Calculations on the Co2Si3(0001) surface (P-3m1) (4.6 Å film) with DFT-r2SCAN yield an avg. NN distance rNN of 2.319 Å, a slab thickness between the outermost nuclei of 3.142 Å and a shortest nearest-neighbor distance of 2.319 Å.

Calculations on the rutile-type PdF2(001) surface (P42/mnm) (6.9 Å film) with DFT-r2SCAN yield a work function Φ of 5.34 eV.

With optB88-vdW, we obtain for Sr2Zn6Sn3 (P31m) an electronic DOS in a window of about ±0.4 eV centered on the Fermi energy of 0.246 states/eV per atom.

Calculations on the neutral antimony vacancy (V_Sb) (site 3 of 3) in Sr2CaPd3Sb4 (P-4m2) (30-atom cell, from the pure elements) with MACE-MPA-0 (machine-learned potential) yield a ΔEf of 1.64 eV.

With r²SCAN+SOC, we obtain for Pt3Cu2Al3 (P4mm) an electronic DOS in a window of about ±0.4 eV centered on the Fermi energy of 0.353 states/eV per atom.

Calculations on K2MnCl6 (Fm-3m) with DFT-r2SCAN yield a largest atomic spin magnetic moment of 3.063 μB.

Calculations on the AuInSn(110) surface (F-43m) (11.7 Å film) with HSEsol+SOC yield an electronic DOS in a window of about ±0.2 eV centered on the Fermi energy of 0.391 states/eV per atom.

With r²SCAN+D3(BJ)-ATM+SOC, we obtain for TaMo5 (P-3m1) (remark: doubtful: it includes the strain energy of another functional's geometry) a heat of formation of -0.09 eV atom⁻¹.